Computed values

## Cd4S2SeTe in I-42m
PET-MAD-S 1.6+D3(BJ) (machine-learned potential) results
bulk elastic modulus: 52 GPa

## monoclinic Mn$_{6}$Fe$_{3}$Co$_{2}$Ni in Cm, Cm-type order, 33% pairs of dissimilar atoms
MACE-MPA-0 (machine-learned potential) results
E$_{rel}$ (reference: Cm ordering, 67% unlike pairs): 1.145 meV/atom

## cubic ZrFeCoIn in F$\bar{4}$3m
GGA-PBEsol results
elastic constant C$_{44}$: 99.37 GPa
Poisson's ratio from the Hill-averaged bulk and shear moduli: 0.276
speed of sound (longitudinal, polycrystalline): 5.754 km s⁻¹
transverse wave speed c$_{T}$ in a polycrystalline solid: 3.203 km s⁻¹
Debye temperature derived from elastic moduli: 433.5 K

## tetragonal NpAsTe in P4/nmm
WC results
DOS near E$_{F}$ (about ±0.2 eV): 2.514 states/eV per atom
electron spin polarization in an energy window around E$_{F}$: 92.06 %
largest local spin magnetic moment μ$_{spin}$: 3.419 Bohr magnetons

## orthorhombic Ni$_{2}$InBi$_{3}$ in Amm2
GGA-PBEsol results
ΔH$_{f}$: 0.07 eV/atom

## tetragonal CaPt$_{3}$B in P4mm
HSE results
bulk elastic modulus: 169 GPa

## Au2HgSiS3Se in Cm, on the lattice of Ag2HgSiS3Se
HSE results
remark: doubtful
effective mass of electrons: 0.62 m0

## monoclinic Mn$_{3}$TeO$_{8}$ in P2
r²SCAN results
magnetic moment per atom: 0.92 Bohr magnetons per atom

## tetragonal CaInAlSe$_{4}$ in I$\bar{4}$, biaxial ε$_{∥}$ = -2%, (100) plane
B3PW91 results
theoretical band gap: 3.64 eV

## monoclinic HfNb$_{2}$MoC$_{4}$ in C2/m, +0.75% strain applied along the [001] axis
MS-PBEl results
DOS near E$_{F}$ (about ±0.2 eV): 0.406 states/eV per atom
strain energy: 0.743 meV/atom
σ$_{uniaxial}$ (tensile > 0): 2.799 GPa

## FeCoNi2 in Imm2
GGA-PBEsol results
ΔH$_{f}$: -0.01 eV/atom

## InS in I4/mmm, at 1.5 GPa
DFT-LDA results
DOS near E$_{F}$ (about ±0.2 eV): 0.064 states/eV per atom

## trigonal Ba$_{3}$Nb$_{2}$HfO$_{9}$ in P$\bar{3}$m1
SevenNet-0 (machine-learned potential) results
ΔH$_{f}$: -2.99 eV/atom

## cubic ZnMg$_{3}$S$_{4}$ in P$\bar{4}$3m
r²SCAN results
atomic volume: 25.1 Å³/atom

## monoclinic C$_{10}$H$_{24}$As$_{2}$O$_{4}$ in C2/m
rVV10 results
atomic volume: 9.5 Å³/atom

## orthorhombic Hg$_{2}$Sn$_{2}$STe$_{3}$ in Pmmm
GGA-PBEsol results
atomic volume: 27.1 Å³/atom